First-principles data

tetragonal CdY2ScC [P4/mmm] by r2SCAN meta-GGA -> density of states within about 0.2 eV of the Fermi energy 0.722 states/eV per atom
Ti3Pt [Pm-3n], -1% biaxial strain in the (111) plane by DFT-LDA -> density of states within about 0.2 eV of the Fermi energy 1.165 states/eV per atom, strain energy Es 2.431 meV per atom, mean in-plane stress σ∥ (positive = tensile) -2.607 GPa
monoclinic HfTiMo2Si4 [Pm] by r2SCAN meta-GGA -> density of states within about 0.2 eV of the Fermi energy 0.419 states/eV per atom
cubic Ir2CuAl [Fm-3m] by OFR2 -> density of states within about 0.2 eV of the Fermi energy 0.940 states/eV per atom, mean Fermi velocity ⟨vF⟩ 3.893 10⁵ m/s
tetragonal Ca2AlO4 [I4/mmm] by r²SCAN+D3(BJ) -> density of states within about 0.2 eV of the Fermi energy 0.904 states/eV per atom
tetragonal Pd5Ag [P4/mmm] by r²SCAN+SOC -> density of states within about 0.2 eV of the Fermi energy 1.577 states/eV per atom
orthorhombic TaPd2 [Immm] by LAK -> density of states within about 0.2 eV of the Fermi energy 0.547 states/eV per atom, mean Fermi velocity ⟨vF⟩ 5.400 10⁵ m/s
tetragonal Ge2C [I-4m2] by optB86b-vdW -> density of states within about 0.2 eV of the Fermi energy 0.053 states/eV per atom
TaNbGe [I4mm], on the lattice of TaNbSn by r2SCAN meta-GGA -> density of states within about 0.2 eV of the Fermi energy 0.467 states/eV per atom, mean Fermi velocity ⟨vF⟩ 4.839 10⁵ m/s, directionally averaged bare plasma frequency 4.177 eV, unscreened plasma energy in the basal plane 3.866 eV, free-carrier plasma energy in the c direction 4.738 eV, direction-averaged resistivity scaling figure of merit (ρ0λ) 16.55 10⁻¹⁶ Ω m²
tetragonal Ta2Ti2GeSi [P4mm] by SOGGA -> density of states within about 0.2 eV of the Fermi energy 0.575 states/eV per atom, G_VRH 82.21 GPa, Young's modulus E in the Hill approximation 215.2 GPa, C11 246.5 GPa, C12 190.1 GPa, C13 112.3 GPa
TaMo5Rh2 [P-4m2], on the lattice of TaV5Rh2 by DFT (PBEsol) -> density of states within about 0.2 eV of the Fermi energy 1.097 states/eV per atom
orthorhombic ZrTa2C [Cmmm] by DFT (PBEsol) -> density of states within about 0.2 eV of the Fermi energy 0.500 states/eV per atom, mean Fermi velocity ⟨vF⟩ 3.812 10⁵ m/s, directionally averaged bare plasma frequency 4.076 eV, direction-averaged resistivity scaling figure of merit (ρ0λ) 14.47 10⁻¹⁶ Ω m²
Ti3PbB [Pm-3m], on the lattice of Ti3GaB by DFT (PBEsol) -> density of states within about 0.2 eV of the Fermi energy 0.683 states/eV per atom, highest spin magnetic moment among all atomic sites 0.000 Bohr magnetons
trigonal CoTe2 [P-3m1] by rMS-RPBEl -> density of states within about 0.2 eV of the Fermi energy 0.428 states/eV per atom
hexagonal Sc2PBi [P6_3/mmc], (11-20)-plane biaxial strain: +1.5% by HISS -> density of states within about 0.2 eV of the Fermi energy 0.205 states/eV per atom, strain energy Es 5.098 meV per atom, mean in-plane stress σ∥ (positive = tensile) 2.343 GPa
orthorhombic ScLiGaAl [Pmmm] by HSE06 hybrid DFT -> density of states within about 0.2 eV of the Fermi energy 0.385 states/eV per atom, mean Fermi velocity ⟨vF⟩ 6.369 10⁵ m/s, G_VRH 50.08 GPa, Young's modulus E in the Hill approximation 120.6 GPa, polycrystalline Poisson's ratio ν (Hill average) 0.204, vL (polycrystal) 6.139 km s⁻¹